First-principles data

oxidative attack by aqueous Br2 on the Ge–H bond of the Ge model cluster GeH(GeH3)2-H, 3 further explicit waters, etchant at 1 mol/L, one-step oxidation by r2SCAN-D4/SMD//B3LYP-D4 (remark: this method missed its lab check; the change with temperature is unreliable; rough, as its top isn't a saddle; ωB97M-V's barriers for Ge and SiGe are far above those from measured etch rates) → log10 of the Eyring rate per bond in s⁻¹ (80 °C, 1 mol/L of etchant) 5.6
reaction of adsorbed Al(CH3)2 with adsorbed RhCl(CO)2 to form adsorbed Al(CH3)2Cl and Rh(CO)2 on Rh(211) by rev-vdW-DF2 (remark: further bonds break past the saddle) → Rh-Cl distance in the transition state (breaking bond) 3.11 Å, Al-Cl distance in the transition state (forming bond) 3.13 Å, magnitude of the transition state's imaginary frequency (rigid slab) 63 cm-1, net Bader charge on the adsorbate in the transition state 0.37 e, zero-point correction to the forward barrier 0.00 eV
amorphous InGaZnO4, one Ne atom, at one cell's lowest site, centred 2.39 Å from the nearest atom of the undisturbed glass, closest contact Ne to Zn 2.47 Å by rev-vdW-DF2 on r2SCAN+rVV10 geometries (remark: not checked against measurements; a learned potential made the glass) → solution energy (from the free gas, negative if bound) 0.51 eV
zinc-blende SiGe, Se_Si defect, an ordered alloy, charge +1, spin 1/2, about Td symmetry, nucleus: Ge with 4 Si at 2.40 Å, 6.6 Å from the atom with the most spin, mean of 12 alike by r2SCAN on HSE06 geometries → net spin on the atom (in its Voronoi cell) 0.001 electrons
amorphous In-Zn mixed oxide with a molar In-to-Zn ratio of 2:1, In atom (bonded to 6 O; 3.70 Å from the defect) at an O vacancy (charge 0; the missing O was bonded to 2 In and 1 Zn; nearest metals In at 1.5 Å, In at 1.9 Å, Zn at 2.1 Å, Zn at 3.6 Å and In at 3.6 Å) by LAK on r2SCAN geometries (remark: such values missed their lab check, which had only other elements; a learned potential made the glass; includes a lasting rearrangement of the glass) → quadrupole coupling C_Q of ¹¹⁵In 254 MHz
Nb7B4C4 (space group #71), r2SCAN structure, axes a < b < c by r2SCAN meta-GGA → product ρλ of resistivity and mean free path (constant mean free path, along a) 13.9 ×10⁻¹⁶ Ω m², product ρλ of resistivity and mean free path (constant mean free path, along b) 16.5 ×10⁻¹⁶ Ω m², product ρλ of resistivity and mean free path (constant mean free path, along c) 59.3 ×10⁻¹⁶ Ω m², product ρλ of resistivity and mean free path (constant mean free path, from the conductivity's mean over directions) 20.1 ×10⁻¹⁶ Ω m²
ZrN (space group Fm-3m), O trapped at a vacancy of Zr, O next to 3 Zr and 4 N, including the vacancy's formation, O taken from O2 gas, removed Zr referred to the pure element by RPBE on rescaled r2SCAN geometries (remark: not checked against measurements; a site further from the vacancy may bind it more) → solution energy (without zero-point energy) 2.02 eV, solution energy (with zero-point energy from r2SCAN) 2.07 eV
V_Si with 2 H atoms added, near the interface of Si3N4 on Si(001), 1.2 Å into the Si from interface 1 by HSE06 hybrid DFT (remark: one site in one model) → net spin moment (charge state -2) 0.00 μB
Ge dangling bond, two Ge and one Si backbonds, near the SiO2/Si0.25Ge0.75(001) interface with relaxed Si0.25Ge0.75, 0.5 Å into the Si0.25Ge0.75 from interface 2, total charge 0, reaction: Ge• + H2O → Ge-OH + H by r2SCAN + harmonic transition-state theory (remark: one path at one site in one model; the released atom ends up bonded, not free; an end point may not be fully relaxed; more than one step, with one saddle converged; only H's modes are counted; no tunnelling; not checked against measurements) → kinetic isotope effect on the forward rate, hydrogen over deuterium (at 125 °C) 6.8, kinetic isotope effect on the forward rate, hydrogen over deuterium (at 400 °C) 3.1
single interstitial Y atom in a-W2N, relaxed from the largest voids, mean over sites by r2SCAN meta-GGA (remark: this method missed its lab check; a learned potential made the glass; a lower path may be missing; an estimate, as the glass settled further at some sites; single hops understate the barrier to diffusion) → solution energy at the easiest hop's saddle (against bulk Y) 1.01 eV
monoclinic HfO2 (space group #14), W_Hf–Sc_Hf pair, charge +2, spin 1/2, about C1 symmetry, nucleus: Hf with 7 O at 2.04 to 2.25 Å, 2.25 Å from the atom with the most spin by HSE06 hybrid DFT → net spin on the atom (in its Voronoi cell) -0.011 electrons, net p spin on the atom (in its PAW sphere) -0.001 electrons, net d spin on the atom (in its PAW sphere) -0.011 electrons
β-Si3N4(0001) with 6.0 NH2 and 6.0 NH per nm², etch step (*N)SnF3 + HF(g) → *NH + SnF4(g) (HF breaking the last Sn-N back bond; once the site has reacted with 2 HF; Sn in place of the reacting Si atom; the site also has a dative bond to *NH; the site also has a dative bond to *NH2), 1.50 nm² cell by rev-vdW-DF2//r2SCAN+rVV10 (remark: r2SCAN+rVV10 missed its lab check on barriers) → activation barrier (from the adsorbed state) 1.29 eV
bare θ-TaN(0001), ending in Ta, C atom (in C3H7O; bonded to 3 H and C; one of 2 alike) of reacted iPrOH (split into C3H7O (on Ta) and H (on Ta)), coverage 1.12 per nm² by r2SCAN on r2SCAN+rVV10 geometries (remark: the surface is metastable, as it has a lower form; other products may be lower) → Bader charge of C (ground state) -0.05 e, Bader charge of C (with the core hole, counting its charge) -1.17 e, adsorbate's gain of Bader electrons with the core hole (which overstates the charge transfer) 0.35
OsAl (space group Pm-3m), Ca migration by the vacancy mechanism, on Os's site, paired with a vacancy of Os by PBEsol on r2SCAN geometries (remark: not checked against measurements; an upper bound; activation energies built on it missed their lab check) → migration barrier (in all three dimensions) 2.96 eV, top of the highest hop in which the guest moves (above the lowest guest-vacancy pair) 0.73 eV
RhSi (space group #62), Ru diffusing by the vacancy mechanism, on Rh's site, paired with a vacancy of Rh, axes b < a < c by r2SCAN meta-GGA (remark: not checked against measurements; activation energies built on it missed their lab check) → migration barrier (along [010]) 2.90 eV, upper bound on the migration barrier (within the (001) plane) 3.08 eV, upper bound on the migration barrier (in all three dimensions) 3.69 eV, top of the highest hop in which the guest moves (above the lowest guest-vacancy pair) 2.90 eV
CH3N(CH2)CH2CH2N(CH3)CH3(ads) → CH3N(CH3)CH2CH2NCH3(ads) + CH2(ads) on NiAl(100) with Al termination by RPBE//rev-vdW-DF2 (remark: not checked against measurements) → reaction energy (each species adsorbed separately) -1.16 eV